Relaxed structures from a DFT study of interstitial H in amorphous In-Sn oxide (In:Sn = 5:1)

They can include metastable forms and reference structures, such as a clean host or a free molecule. Learned potentials proposed many of the starting structures, and made any amorphous part.

A periodic cell (HIn50O95Sn10, charge +1), relaxed in r2SCAN:
156
Lattice="12.6613 0 0 0 12.6613 0 0 0 12.6613" pbc="T T T"
O 3.925 3.76 0.145
In 12.635 8.516 0.141
O 3.925 10.898 0.14
In 10.362 6.044 0.235
In 4.32 5.951 0.359
O 1.997 8.955 0.506
In 11.446 12.434 0.52
In 7.034 8.079 0.607
O 10.614 8.23 0.637
In 9.169 2.173 0.837
O 7.924 10.166 0.824
In 1.764 11.198 0.796
Sn 0.727 4.972 0.854
O 0.853 0.57 1.02
O 4.998 8.469 1.006
O 12.301 10.591 0.994
O 2.377 6.076 1.13
In 7.184 4.809 1.291
O 8.534 6.482 1.361
O 7.988 0.553 1.524
O 11.681 5.254 1.919
O 10.83 1.186 1.953
O 1.461 3.496 2.051
O 5.471 5.803 2.136
In 6.072 0.991 2.191
O 5.582 3.098 2.243
In 4.421 10.282 2.213
O 8.698 3.587 2.269
In 3.388 2.818 2.366
In 2.105 7.76 2.386
O 0.069 8.171 2.406
O 3.969 0.849 2.475
In 0.218 1.898 2.502
O 6.132 11.445 2.553
O 2.451 10.941 2.679
Sn 7.87 10.548 2.832
O 7.276 8.531 2.889
In 11.543 9.879 2.912
O 9.732 11.156 2.978
In 8.833 7.12 3.408
O 3.728 8.506 3.39
In 5.544 7.419 3.588
In 10.153 3.807 3.683
O 1.43 6.209 3.717
In 10.526 0.281 3.941
In 5.597 4.34 3.932
In 12.047 6.705 3.875
O 1.543 1.473 4.037
O 10.439 8.424 3.96
O 12.146 11.588 3.994
In 2.884 12.528 4.03
O 7.238 5.764 4.087
O 6.938 0.892 4.155
O 11.567 2.358 4.154
O 3.441 3.645 4.312
O 10.18 5.744 4.267
O 4.403 10.841 4.423
O 4.471 5.977 4.652
O 7.552 10.552 4.991
In 5.907 12.021 5.124
Sn 2.512 5.385 5.158
O 0.917 9.293 5.189
In 3.085 9.445 5.276
O 8.993 3.417 5.453
O 9.37 0.681 5.594
O 6.033 3.151 5.57
O 4.236 0.604 5.73
In 0.505 2.244 5.696
O 5.622 8.216 5.655
O 2.051 11.621 5.73
Sn 7.608 1.877 5.776
O 8.466 7.549 5.751
O 0.88 4.41 5.895
Sn 0.15 11.058 5.887
In 8.148 5.377 5.955
O 12.032 7.06 5.971
O 2.741 7.369 6.1
In 3.994 2.699 6.189
In 10.389 8.304 6.205
O 12.304 0.295 6.406
Sn 7.239 9.049 6.388
O 10.948 10.428 6.488
In 4.789 6.524 6.708
O 6.95 0.122 6.83
In 9.054 11.715 6.834
O 3.484 4.817 6.879
In 0.929 8 6.963
O 2.168 1.938 7.132
O 6.482 5.375 7.241
O 3.597 10.14 7.224
O 11.956 2.796 7.404
O 8.797 9.712 7.412
In 3.278 12.282 7.356
O 9.572 5.302 7.493
In 9.933 3.222 7.622
O 7.823 2.701 7.669
O 0.449 9.853 7.925
In 0.514 4.592 7.96
O 6.349 9.894 8.062
O 4.74 2.5 8.151
In 0.063 0.797 8.355
O 10.727 7.775 8.39
Sn 6.269 3.805 8.537
O 4.467 7.438 8.562
O 1.156 6.75 8.662
O 8.867 12.641 8.691
Sn 4.498 9.494 8.826
In 11.083 9.884 8.753
O 1.843 12.402 8.799
O 7.612 7.591 8.935
In 6.741 0.278 8.984
In 2.818 2.43 9.123
Sn 9.249 6.411 9.125
O 4.718 12.078 9.156
O 2.057 4.313 9.377
O 11.731 4.958 9.422
In 3.123 6.019 9.424
O 11.745 11.849 9.404
O 10.11 2.509 9.595
O 7.846 4.933 9.725
O 0.694 2.122 9.799
O 5.055 4.903 9.767
Sn 7.54 9.539 9.791
In 1.132 10.694 9.83
O 6.591 2.269 9.989
O 9.493 9.973 10.026
In 12.186 6.949 10.061
O 3.016 9.786 10.144
In 6.12 6.678 10.245
In 10.109 0.258 10.337
O 5.591 8.92 10.475
O 7.062 11.405 10.531
O 12.468 9.058 10.673
In 8.461 3.225 10.796
In 11.693 3.337 10.795
O 10.163 6.693 10.856
O 3.383 1.679 11.046
In 4.047 12.243 11.185
O 3.687 6.895 11.261
O 7.961 8.415 11.472
O 1.757 11.96 11.486
O 11.635 1.177 11.635
O 8.715 1.26 11.622
In 1.179 1.377 11.712
In 5.386 2.488 11.749
In 3.789 8.921 11.927
In 9.633 9.538 12.093
O 9.866 11.614 12.131
O 0.652 3.512 12.155
H 3.139 3.654 12.241
O 10.058 3.924 12.207
O 12.576 6.399 12.202
O 6.309 6.231 12.296
O 5.634 0.536 12.449
In 7.624 12.163 12.408
O 7.157 3.352 12.511

A periodic cell (HIn50O95Sn10, charge +1), relaxed in HSE06:
156
Lattice="12.6613 0 0 0 12.6613 0 0 0 12.6613" pbc="T T T"
O 3.957 3.766 0.12
In 12.642 8.523 0.128
O 3.905 10.903 0.118
In 10.382 6.051 0.232
In 4.324 5.945 0.36
O 1.99 8.96 0.517
In 11.447 12.438 0.5
In 7.029 8.082 0.615
O 10.629 8.24 0.587
In 9.168 2.173 0.839
Sn 0.744 4.972 0.823
O 7.924 10.171 0.831
In 1.753 11.204 0.788
O 0.837 0.579 1.003
O 5.006 8.504 1.001
O 12.292 10.602 0.999
O 2.389 6.06 1.154
In 7.202 4.82 1.295
O 8.55 6.482 1.36
O 7.951 0.586 1.507
O 10.823 1.158 1.949
O 11.712 5.288 1.85
O 1.466 3.469 2.006
O 5.494 5.815 2.127
In 6.07 1.002 2.235
In 4.405 10.302 2.202
O 5.567 3.103 2.265
O 8.711 3.585 2.264
In 3.386 2.823 2.386
In 2.089 7.751 2.389
O 0.063 8.192 2.421
O 3.979 0.871 2.517
In 0.216 1.891 2.501
O 6.121 11.443 2.528
O 2.465 10.993 2.657
Sn 7.836 10.525 2.833
O 7.265 8.507 2.881
In 11.505 9.88 2.897
O 9.687 11.146 2.986
In 8.823 7.1 3.417
O 3.712 8.519 3.377
In 5.519 7.425 3.578
In 10.12 3.784 3.718
O 1.413 6.214 3.729
In 10.504 0.259 3.927
In 5.596 4.344 3.94
In 12.04 6.729 3.872
O 10.406 8.43 3.949
O 1.516 1.459 4.045
O 12.099 11.553 4.023
O 11.554 2.352 4.136
O 7.25 5.739 4.101
In 2.884 12.536 4.051
O 6.931 0.881 4.181
O 10.208 5.732 4.211
O 3.428 3.645 4.317
O 4.395 10.853 4.428
O 4.461 5.975 4.627
O 7.477 10.524 4.95
In 5.897 12.023 5.147
Sn 2.501 5.379 5.152
O 0.948 9.312 5.224
In 3.091 9.449 5.283
O 8.975 3.415 5.47
O 9.358 0.658 5.583
O 6.026 3.133 5.557
In 0.492 2.24 5.702
O 5.626 8.185 5.654
O 2.055 11.631 5.747
O 4.234 0.604 5.76
Sn 7.6 1.871 5.795
O 8.463 7.54 5.758
O 0.881 4.406 5.91
O 12.011 7.123 5.949
Sn 0.159 11.06 5.896
In 8.127 5.377 5.979
O 2.732 7.363 6.086
In 3.992 2.704 6.198
In 10.37 8.345 6.206
O 12.326 0.293 6.42
Sn 7.228 9.049 6.359
O 10.979 10.438 6.543
In 4.773 6.501 6.691
O 6.961 0.12 6.842
O 3.486 4.81 6.841
In 9.09 11.737 6.877
In 0.927 7.988 6.963
O 2.166 1.96 7.144
O 6.465 5.363 7.24
O 3.646 10.142 7.224
O 8.791 9.729 7.329
O 11.941 2.792 7.399
In 3.296 12.265 7.372
O 9.559 5.3 7.503
In 9.933 3.237 7.642
O 7.82 2.715 7.669
O 0.473 9.83 7.949
In 0.541 4.557 7.972
O 6.355 9.842 8.073
O 4.737 2.547 8.156
In 0.083 0.782 8.361
O 10.727 7.777 8.391
O 4.428 7.407 8.534
Sn 6.272 3.813 8.55
O 1.162 6.74 8.661
O 8.858 12.653 8.714
Sn 4.504 9.414 8.808
In 11.123 9.868 8.793
O 1.851 12.383 8.793
In 6.742 0.281 9.001
O 7.64 7.581 8.964
In 2.831 2.424 9.127
Sn 9.273 6.418 9.123
O 4.727 12.178 9.162
O 2.095 4.31 9.358
O 11.763 4.943 9.417
O 11.733 11.858 9.399
In 3.126 6.023 9.465
O 10.099 2.525 9.605
O 7.86 4.938 9.728
O 0.699 2.117 9.79
O 5.077 4.935 9.769
Sn 7.527 9.523 9.81
In 1.164 10.681 9.825
O 6.594 2.285 9.995
O 9.483 9.939 10.004
In 12.208 6.933 10.059
O 3.062 9.801 10.133
In 10.111 0.273 10.341
In 6.184 6.648 10.26
O 5.594 8.862 10.457
O 7.067 11.386 10.537
O 12.49 9.06 10.661
In 8.461 3.236 10.81
In 11.684 3.338 10.794
O 10.189 6.657 10.846
O 3.367 1.686 11.053
In 4.038 12.255 11.174
O 3.64 6.903 11.296
O 7.959 8.424 11.491
O 1.744 11.958 11.481
O 11.636 1.179 11.626
O 8.718 1.267 11.631
In 1.174 1.381 11.701
In 5.404 2.476 11.758
In 3.787 8.925 11.931
O 0.648 3.521 12.129
In 9.618 9.554 12.088
O 9.864 11.617 12.118
H 3.176 3.64 12.223
O 10.057 3.922 12.205
O 12.624 6.423 12.173
O 6.303 6.248 12.306
O 5.626 0.528 12.414
In 7.612 12.172 12.41
O 7.152 3.375 12.513

A periodic cell (HIn50O95Sn10, charge -1), relaxed in r2SCAN:
156
Lattice="12.6613 0 0 0 12.6613 0 0 0 12.6613" pbc="T T T"
In 12.654 8.511 0.132
O 3.908 10.915 0.136
O 3.97 3.71 0.225
In 10.357 6.07 0.216
In 4.325 5.767 0.29
O 2.006 8.99 0.497
In 11.471 12.454 0.517
In 7.032 8.046 0.604
O 10.627 8.246 0.612
Sn 0.79 5.025 0.789
O 7.916 10.162 0.836
In 1.747 11.239 0.8
In 9.195 2.149 0.886
O 5.041 8.556 1.036
O 12.3 10.602 0.984
O 0.832 0.65 1.055
O 2.423 6.147 1.084
In 7.17 4.749 1.338
O 8.524 6.457 1.349
O 7.961 0.539 1.532
O 11.809 5.657 1.781
O 10.752 1.044 2.002
O 1.503 3.594 2.039
O 5.476 5.823 2.118
In 6.087 1.009 2.241
In 3.457 2.916 2.185
H 11.476 3.458 2.207
In 4.417 10.318 2.212
O 5.72 3.114 2.305
O 8.663 3.546 2.309
In 2.132 7.774 2.367
O 0.122 8.257 2.419
O 3.986 0.924 2.473
In 0.108 2.075 2.498
O 6.135 11.448 2.584
O 2.458 10.992 2.67
Sn 7.853 10.516 2.845
O 7.303 8.502 2.907
In 11.532 9.874 2.906
O 9.71 11.091 3.045
In 8.848 7.057 3.395
O 3.733 8.528 3.392
In 5.536 7.418 3.557
In 10.202 3.687 3.682
O 1.449 6.229 3.702
In 12.051 6.699 3.793
O 10.453 8.365 3.94
In 10.527 0.214 4.002
O 1.457 1.484 4.002
In 5.595 4.337 3.964
In 2.849 12.6 3.999
O 7.239 5.757 4.099
O 12.128 11.509 4.061
O 6.942 0.859 4.196
O 10.209 5.666 4.21
O 11.478 2.134 4.345
O 3.46 3.621 4.251
O 4.383 10.858 4.424
O 4.467 5.979 4.637
O 7.531 10.527 5.023
Sn 2.51 5.338 5.107
O 0.943 9.275 5.213
In 5.891 11.999 5.152
In 3.09 9.451 5.272
O 8.991 3.385 5.468
O 6.036 3.135 5.597
O 5.629 8.195 5.645
O 4.219 0.608 5.714
O 9.331 0.625 5.653
In 0.474 2.148 5.72
O 2.029 11.645 5.7
Sn 7.602 1.85 5.808
O 8.486 7.527 5.776
O 0.883 4.349 5.864
In 8.143 5.342 5.95
O 12.062 7.012 5.931
Sn 0.149 11.012 5.938
O 2.754 7.348 6.087
In 3.981 2.692 6.168
In 10.421 8.243 6.187
Sn 7.239 9.016 6.403
O 12.284 0.22 6.5
O 10.924 10.353 6.51
In 4.761 6.52 6.704
O 3.483 4.783 6.828
O 6.902 0.108 6.873
In 0.945 7.975 6.939
In 9.017 11.684 6.886
O 2.172 1.892 7.141
O 6.467 5.37 7.232
O 3.569 10.148 7.222
In 3.234 12.295 7.334
O 11.954 2.767 7.433
O 9.565 5.282 7.486
O 8.75 9.706 7.486
In 9.927 3.197 7.623
O 7.811 2.686 7.692
In 0.492 4.581 7.918
O 0.452 9.836 7.919
O 4.725 2.497 8.141
O 6.32 9.869 8.055
In 0.053 0.78 8.424
O 10.715 7.749 8.374
Sn 6.255 3.801 8.543
O 1.151 6.753 8.643
O 4.441 7.46 8.555
O 8.845 12.654 8.72
Sn 4.475 9.538 8.841
In 11.084 9.857 8.76
O 1.83 12.365 8.809
O 7.602 7.575 8.939
In 6.712 0.29 9.019
In 2.813 2.447 9.13
Sn 9.234 6.383 9.123
O 4.698 12.012 9.156
O 2.047 4.33 9.313
O 11.71 4.955 9.381
In 3.098 6.04 9.442
O 11.724 11.827 9.429
O 10.078 2.51 9.604
O 5.033 4.921 9.738
O 7.838 4.912 9.713
O 0.702 2.136 9.818
Sn 7.548 9.536 9.772
In 1.116 10.685 9.861
O 6.543 2.273 10.013
In 12.186 6.947 10.032
O 9.498 9.971 10.035
In 6.072 6.706 10.241
O 2.991 9.756 10.169
In 10.094 0.251 10.362
O 5.587 8.941 10.474
O 7.07 11.399 10.528
O 12.445 9.08 10.648
In 8.427 3.219 10.829
In 11.653 3.347 10.787
O 10.162 6.687 10.842
O 3.357 1.639 11.013
In 4.024 12.249 11.183
O 3.733 6.893 11.254
O 7.961 8.429 11.471
O 1.716 11.988 11.5
O 11.629 1.187 11.624
O 8.716 1.265 11.654
In 1.205 1.459 11.764
In 5.305 2.527 11.798
In 3.808 8.907 11.959
O 0.041 6.457 12.063
In 9.619 9.564 12.106
O 9.858 11.627 12.148
O 0.553 3.534 12.163
O 10.039 3.952 12.207
O 6.304 6.242 12.274
O 5.621 0.535 12.406
In 7.594 12.175 12.415
O 7.143 3.35 12.509

A periodic cell (HIn50O95Sn10, charge -1), relaxed in HSE06:
156
Lattice="12.6613 0 0 0 12.6613 0 0 0 12.6613" pbc="T T T"
In 12.652 8.505 0.123
O 3.881 10.916 0.111
O 4.016 3.711 0.237
In 10.345 6.066 0.219
In 4.329 5.768 0.29
O 1.991 8.989 0.507
In 11.471 12.458 0.506
In 7.02 8.037 0.616
O 10.632 8.246 0.561
Sn 0.796 5.023 0.769
O 7.92 10.173 0.844
In 1.73 11.236 0.788
In 9.206 2.147 0.885
O 0.815 0.657 1.037
O 5.043 8.592 1.025
O 12.286 10.609 0.993
O 2.428 6.131 1.103
In 7.172 4.733 1.366
O 8.522 6.444 1.356
O 7.922 0.584 1.511
O 11.825 5.671 1.736
O 10.742 1.026 1.995
O 1.518 3.576 1.996
O 5.492 5.846 2.107
In 3.474 2.942 2.188
H 11.499 3.452 2.21
In 4.407 10.34 2.195
In 6.099 1.032 2.31
O 5.743 3.138 2.34
O 8.689 3.542 2.298
In 2.111 7.761 2.372
O 0.109 8.27 2.435
O 4.01 0.968 2.51
In 0.117 2.075 2.497
O 2.479 11.054 2.641
O 6.128 11.454 2.55
Sn 7.821 10.497 2.846
O 7.285 8.481 2.895
In 11.493 9.875 2.899
O 9.668 11.089 3.054
In 8.832 7.037 3.406
O 3.712 8.543 3.375
In 5.506 7.426 3.545
In 10.2 3.674 3.693
O 1.428 6.229 3.717
In 12.037 6.72 3.791
O 10.412 8.374 3.927
In 10.513 0.203 3.994
O 1.438 1.477 4.01
In 5.594 4.344 3.998
In 2.856 12.619 4.006
O 7.25 5.725 4.11
O 12.084 11.476 4.089
O 6.947 0.84 4.232
O 10.232 5.657 4.162
O 11.466 2.117 4.34
O 3.458 3.629 4.253
O 4.38 10.874 4.417
O 4.458 5.985 4.621
O 7.455 10.498 4.976
Sn 2.503 5.335 5.105
O 0.981 9.297 5.24
In 5.881 11.999 5.185
In 3.104 9.457 5.273
O 8.988 3.38 5.475
O 6.034 3.106 5.592
O 5.622 8.174 5.641
O 4.218 0.611 5.737
O 9.322 0.595 5.651
In 0.462 2.144 5.725
O 2.034 11.661 5.702
Sn 7.609 1.841 5.831
O 8.472 7.51 5.772
O 0.89 4.35 5.883
O 12.029 7.089 5.909
Sn 0.164 11.017 5.946
In 8.131 5.331 5.968
O 2.745 7.342 6.08
In 3.982 2.696 6.179
In 10.383 8.292 6.196
Sn 7.226 9.013 6.367
O 12.317 0.222 6.514
O 10.967 10.371 6.564
In 4.748 6.511 6.698
O 3.49 4.781 6.796
O 6.911 0.105 6.893
In 0.937 7.966 6.932
In 9.06 11.692 6.929
O 2.176 1.907 7.152
O 6.451 5.355 7.222
O 3.635 10.166 7.205
In 3.237 12.288 7.335
O 11.943 2.764 7.429
O 8.773 9.692 7.364
O 9.553 5.284 7.498
In 9.931 3.216 7.644
O 7.817 2.704 7.688
In 0.515 4.546 7.933
O 0.481 9.82 7.936
O 4.724 2.532 8.149
O 6.355 9.827 8.068
In 0.073 0.765 8.432
O 10.71 7.744 8.387
O 4.419 7.461 8.538
Sn 6.261 3.807 8.553
O 1.149 6.747 8.636
O 8.84 12.651 8.742
Sn 4.493 9.517 8.829
In 11.125 9.838 8.798
O 1.841 12.346 8.804
In 6.714 0.275 9.039
O 7.615 7.563 8.982
In 2.823 2.453 9.134
Sn 9.239 6.385 9.129
O 4.711 12.023 9.163
O 2.082 4.337 9.295
O 11.74 4.935 9.38
O 11.716 11.833 9.425
In 3.092 6.061 9.458
O 10.069 2.521 9.613
O 7.847 4.899 9.706
O 5.043 4.95 9.721
O 0.708 2.133 9.809
Sn 7.53 9.515 9.81
In 1.142 10.67 9.856
O 6.545 2.275 10.009
In 12.194 6.927 10.028
O 9.484 9.929 10.006
In 6.081 6.696 10.246
O 3.017 9.752 10.154
In 10.096 0.263 10.366
O 5.585 8.917 10.464
O 7.089 11.383 10.539
O 12.458 9.079 10.638
In 8.423 3.223 10.841
In 11.644 3.346 10.79
O 10.179 6.637 10.837
O 3.341 1.641 11.013
In 4.01 12.254 11.17
O 3.706 6.897 11.271
O 7.96 8.438 11.503
O 1.698 11.982 11.494
O 11.629 1.187 11.616
O 8.721 1.27 11.662
In 1.196 1.46 11.753
In 5.319 2.512 11.803
O 0.092 6.474 12.041
In 3.796 8.91 11.961
O 0.553 3.543 12.14
In 9.606 9.581 12.104
O 9.864 11.628 12.132
O 10.038 3.946 12.207
O 5.613 0.519 12.34
O 6.286 6.265 12.269
In 7.579 12.186 12.422
O 7.131 3.379 12.503

A periodic cell (HIn50O95Sn10, charge +1), relaxed in r2SCAN:
156
Lattice="12.6613 0 0 0 12.6613 0 0 0 12.6613" pbc="T T T"
In 12.645 8.537 0.126
O 3.929 10.887 0.125
In 10.369 6.073 0.225
In 4.312 5.717 0.35
O 2.011 8.951 0.503
In 11.46 12.427 0.479
O 4.161 3.583 0.597
In 7.026 8.084 0.607
O 10.631 8.256 0.626
In 9.163 2.169 0.828
Sn 0.695 4.99 0.81
O 7.928 10.16 0.827
In 1.778 11.21 0.77
O 0.883 0.603 1.01
O 12.326 10.608 0.989
O 2.381 6.024 1.121
O 5.025 8.508 1.062
In 7.288 4.851 1.271
O 8.559 6.54 1.364
O 8.019 0.523 1.524
H 5.317 3.338 1.602
O 10.801 1.131 1.947
O 11.668 5.366 1.878
O 1.232 3.545 2.119
O 5.505 5.766 2.144
In 6.099 0.914 2.18
O 8.825 3.639 2.221
In 4.413 10.28 2.213
O 5.997 3.095 2.311
In 2.119 7.727 2.348
In 3.094 2.75 2.393
O 0.091 8.195 2.396
O 4.032 0.941 2.541
In 0.111 1.857 2.494
O 6.132 11.42 2.571
O 2.471 11.003 2.655
Sn 7.873 10.524 2.837
O 7.284 8.524 2.91
In 11.562 9.883 2.91
O 9.731 11.126 2.996
In 8.838 7.118 3.435
O 3.698 8.514 3.392
In 5.525 7.436 3.551
In 10.158 3.803 3.737
O 1.428 6.221 3.704
In 12.048 6.718 3.849
In 5.58 4.383 3.941
In 10.483 0.248 3.955
O 1.576 1.52 3.962
O 10.457 8.419 3.96
O 12.143 11.598 3.996
In 2.9 12.536 4.041
O 7.251 5.762 4.103
O 6.95 0.864 4.159
O 11.531 2.308 4.183
O 3.475 3.665 4.235
O 10.196 5.744 4.286
O 4.394 10.836 4.431
O 4.452 6.014 4.637
O 7.552 10.543 5.002
Sn 2.503 5.393 5.135
In 5.908 12.003 5.131
O 0.908 9.299 5.191
In 3.073 9.438 5.277
O 6.019 3.143 5.538
O 8.971 3.412 5.471
O 9.356 0.679 5.62
O 5.619 8.207 5.65
O 4.236 0.599 5.729
In 0.507 2.233 5.68
O 2.041 11.634 5.723
Sn 7.585 1.868 5.783
O 8.474 7.549 5.765
O 0.876 4.397 5.861
Sn 0.14 11.058 5.895
In 8.119 5.377 5.978
O 12.046 7.048 5.967
O 2.728 7.36 6.107
In 3.992 2.697 6.165
In 10.402 8.293 6.204
O 12.307 0.302 6.398
Sn 7.23 9.038 6.396
O 10.927 10.425 6.485
In 4.765 6.524 6.708
O 6.927 0.116 6.841
O 3.494 4.782 6.815
In 9.027 11.71 6.851
In 0.925 8.009 6.968
O 2.165 1.933 7.103
O 3.561 10.122 7.237
O 6.446 5.361 7.253
O 11.943 2.803 7.386
O 8.767 9.718 7.441
In 3.275 12.274 7.356
O 9.554 5.295 7.498
In 9.914 3.211 7.615
O 7.793 2.696 7.677
In 0.482 4.61 7.925
O 0.436 9.867 7.914
O 4.727 2.491 8.135
O 6.313 9.87 8.066
In 0.058 0.804 8.351
O 10.717 7.779 8.382
Sn 6.242 3.795 8.559
O 4.441 7.409 8.578
O 1.15 6.768 8.67
O 8.84 12.646 8.702
Sn 4.468 9.467 8.837
In 11.072 9.891 8.755
O 1.831 12.398 8.785
O 7.595 7.579 8.934
In 6.719 0.284 8.997
In 2.811 2.442 9.108
Sn 9.239 6.408 9.126
O 4.701 12.068 9.156
O 2.044 4.324 9.303
O 11.708 4.973 9.397
O 11.728 11.86 9.387
In 3.094 6.026 9.482
O 10.089 2.507 9.586
O 7.825 4.936 9.729
O 0.696 2.135 9.784
O 5.03 4.875 9.812
Sn 7.524 9.53 9.781
In 1.136 10.696 9.828
O 6.552 2.264 10.014
In 12.174 6.966 10.045
O 9.476 9.968 10.021
O 2.99 9.727 10.162
In 10.105 0.268 10.326
In 6.115 6.656 10.268
O 5.574 8.895 10.484
O 7.035 11.393 10.532
O 12.453 9.086 10.659
In 8.433 3.222 10.799
In 11.668 3.347 10.772
O 10.154 6.718 10.851
O 3.387 1.679 11.027
In 4.055 12.246 11.188
O 3.71 6.836 11.32
O 7.947 8.411 11.467
O 1.761 11.982 11.471
O 11.642 1.181 11.62
O 8.713 1.258 11.619
In 1.205 1.43 11.709
In 5.314 2.505 11.781
In 3.813 8.875 11.953
O 0.595 3.519 12.143
In 9.624 9.533 12.08
O 9.865 11.609 12.114
O 10.046 3.948 12.175
O 12.6 6.435 12.154
O 6.302 6.222 12.321
In 7.632 12.156 12.395
O 5.642 0.537 12.477
O 7.157 3.359 12.515

A periodic cell (HIn50O95Sn10, charge +1), relaxed in HSE06:
156
Lattice="12.6613 0 0 0 12.6613 0 0 0 12.6613" pbc="T T T"
In 12.648 8.541 0.112
O 3.91 10.885 0.098
In 10.378 6.079 0.22
In 4.316 5.72 0.365
O 2.002 8.956 0.513
In 11.462 12.43 0.46
O 4.181 3.592 0.604
In 7.023 8.08 0.622
O 10.641 8.264 0.575
In 9.169 2.167 0.831
Sn 0.707 4.993 0.775
O 7.931 10.161 0.837
In 1.766 11.214 0.758
O 0.864 0.608 0.99
O 12.315 10.617 0.991
O 2.386 6.01 1.147
O 5.031 8.538 1.053
In 7.3 4.849 1.284
O 8.568 6.531 1.367
O 7.99 0.555 1.509
H 5.335 3.347 1.616
O 11.699 5.401 1.809
O 10.804 1.105 1.944
O 1.23 3.515 2.062
O 5.525 5.78 2.147
In 6.101 0.924 2.223
O 8.844 3.631 2.217
In 4.4 10.299 2.197
O 6.008 3.11 2.323
In 3.095 2.774 2.389
In 2.096 7.721 2.353
O 0.079 8.215 2.412
In 0.111 1.846 2.494
O 6.124 11.421 2.537
O 4.043 0.984 2.575
O 2.494 11.066 2.625
Sn 7.839 10.501 2.84
O 7.27 8.498 2.903
In 11.518 9.883 2.894
O 9.686 11.119 3.007
In 8.827 7.093 3.447
O 3.678 8.53 3.375
In 5.496 7.446 3.542
O 1.409 6.224 3.715
In 10.125 3.777 3.771
In 12.039 6.741 3.848
In 10.468 0.228 3.947
O 10.418 8.426 3.948
O 1.555 1.515 3.97
In 5.58 4.387 3.952
O 12.099 11.561 4.021
O 7.271 5.725 4.119
In 2.906 12.555 4.053
O 6.941 0.853 4.185
O 11.52 2.298 4.169
O 3.47 3.673 4.227
O 10.227 5.729 4.227
O 4.389 10.851 4.428
O 4.444 6.016 4.617
O 7.476 10.514 4.959
Sn 2.494 5.389 5.127
O 0.943 9.319 5.223
In 5.898 12.005 5.157
In 3.081 9.446 5.281
O 6.013 3.125 5.527
O 8.958 3.406 5.493
O 9.342 0.653 5.609
In 0.498 2.23 5.687
O 5.619 8.18 5.65
O 2.048 11.647 5.73
O 4.235 0.601 5.754
Sn 7.577 1.86 5.804
O 8.467 7.537 5.771
O 0.881 4.395 5.877
O 12.019 7.118 5.944
Sn 0.153 11.061 5.901
In 8.099 5.373 6.005
O 2.72 7.355 6.092
In 3.992 2.702 6.172
In 10.376 8.34 6.206
O 12.333 0.301 6.408
Sn 7.219 9.037 6.365
O 10.962 10.441 6.536
In 4.751 6.504 6.694
O 3.498 4.776 6.775
O 6.936 0.113 6.854
In 9.064 11.729 6.896
In 0.921 7.996 6.965
O 2.167 1.952 7.113
O 3.62 10.131 7.23
O 6.429 5.348 7.255
O 8.771 9.726 7.345
O 11.93 2.798 7.382
In 3.288 12.262 7.366
O 9.54 5.293 7.509
In 9.915 3.226 7.635
O 7.79 2.708 7.679
In 0.51 4.57 7.939
O 0.461 9.845 7.936
O 4.725 2.535 8.14
O 6.327 9.82 8.079
In 0.076 0.787 8.356
O 10.717 7.779 8.387
O 4.401 7.383 8.549
Sn 6.245 3.8 8.573
O 1.156 6.759 8.668
O 8.826 12.652 8.726
Sn 4.476 9.393 8.816
In 11.113 9.876 8.795
O 1.836 12.374 8.775
In 6.717 0.287 9.014
O 7.618 7.567 8.97
In 2.825 2.436 9.113
Sn 9.258 6.417 9.125
O 4.709 12.158 9.166
O 2.085 4.323 9.285
O 11.739 4.956 9.391
O 11.71 11.871 9.377
In 3.097 6.029 9.518
O 10.077 2.52 9.595
O 7.838 4.938 9.733
O 0.706 2.127 9.773
O 5.052 4.905 9.814
Sn 7.506 9.512 9.809
In 1.17 10.679 9.822
O 6.551 2.276 10.023
In 12.192 6.948 10.039
O 9.461 9.932 9.996
O 3.03 9.728 10.146
In 10.105 0.284 10.329
In 6.173 6.624 10.289
O 5.573 8.839 10.467
O 7.038 11.374 10.544
O 12.471 9.092 10.646
In 8.43 3.229 10.814
In 11.658 3.349 10.771
O 10.18 6.679 10.841
O 3.379 1.687 11.036
In 4.052 12.259 11.183
O 3.67 6.835 11.354
O 7.943 8.416 11.492
O 1.752 11.98 11.464
O 11.641 1.183 11.609
O 8.716 1.264 11.63
In 1.197 1.434 11.698
In 5.323 2.495 11.799
In 3.809 8.874 11.955
O 0.598 3.534 12.106
O 12.65 6.46 12.122
In 9.608 9.55 12.074
O 9.863 11.613 12.1
O 10.044 3.944 12.173
O 6.294 6.235 12.336
In 7.621 12.166 12.4
O 5.634 0.531 12.456
O 7.149 3.382 12.514
